Calculated properties

According to transition-state theory with Eckart tunneling on ωB97M-V//ωB97X-D3(BJ), the gas-phase protolysis Pt(CH3)3Cp + CH3OH → Pt(CH3O)(CH3)3 + CpH (remark: this method missed its lab check on rates) has a high-pressure-limit log₁₀(reaction efficiency per collision) at 100 °C of -20.3, a high-pressure-limit log₁₀(reaction efficiency per collision) at 200 °C of -16.6, a high-pressure-limit log₁₀(reaction efficiency per collision) at 300 °C of -14.7 and a high-pressure-limit log₁₀(reaction efficiency per collision) at 400 °C of -13.3.
At the transition-state theory with Eckart tunneling on ωB97M-V//ωB97X-D3(BJ) level, the gas-phase proton-transfer reaction Hf(OH)2I2 + H2O → Hf(OH)3I + HI (remark: this method missed its lab check on rates) shows a high-pressure-limit log₁₀(reaction efficiency per collision) at 100 °C of -7.2, a high-pressure-limit log₁₀(reaction efficiency per collision) at 200 °C of -6.5, a high-pressure-limit log₁₀(reaction efficiency per collision) at 300 °C of -6.1 and a high-pressure-limit log₁₀(reaction efficiency per collision) at 400 °C of -5.7.